Simulation summary

Cs2ICl [P4/mmm] was studied in PBEsol (remark: doubtful: the cell and its end members may not have kept one structure), where its mixing energy relative to CsCl and CsI in the Pm3̄m structure equals 44.17 meV per atom.